- isolated system of one neutral copper atom and one neutral yttrium atom, lowest electronic state found, positive when Y carries the partial positive charge: scalar-relativistic r2SCAN net electric dipole at a pair distance of 0.6 Å 3.07 D, net electric dipole at a pair distance of 0.7 Å 4.22 D, net electric dipole at a pair distance of 0.8 Å 4.92 D, net electric dipole at a pair distance of 0.9 Å 5.38 D, net electric dipole at a pair distance of 1 Å 5.54 D, net electric dipole at a pair distance of 1.1 Å 5.42 D
- amorphous InGaZnO4, In atom (bonded to 5 O; 3.52 Å from the defect) at an O vacancy holding one H (charge +1; as H on metal; the missing O was bonded to 2 In and 1 Ga; nearest metals Ga at 1.9 Å, In at 2.1 Å, In at 2.7 Å, In at 3.5 Å and In at 3.6 Å): r2SCAN (remark: such values missed their lab check, which had only other elements; a learned potential made the glass) C_Q(¹¹⁵In) 139 MHz, EFG tensor asymmetry 0.12
- 4H-SiC (space group P63mc), interstitial H next to interstitial O, 4H polytype, charge +1, Cs symmetry, local vibrational mode: the 3rd highest of 7, mainly a stretch of C-O: r2SCAN mode KE fraction on one C (1.09 Å from defect H) 0.57, fractional contribution of the defect's oxygen atom to the kinetic energy of the mode 0.40, vibration angle of the defect's O atom with respect to the c-axis 67 deg
- CH4* → CH3* + H* on the Si-terminated C54-TiSi2(111) surface: harmonic transition-state theory on r2SCAN+rVV10//rev-vdW-DF2 (remark: the same calculation in rev-vdW-DF2 missed its lab check on barriers) lg(k_fwd/s⁻¹) at 200 °C -4.4, lg(k_fwd/s⁻¹) at 300 °C -2.0, lg(k_fwd/s⁻¹) at 400 °C -0.3, log10 of the site-normalized backward rate constant in s⁻¹ at unit coverages, 300 °C 1.1, log10 of the reactive sticking probability at 300 °C -13.4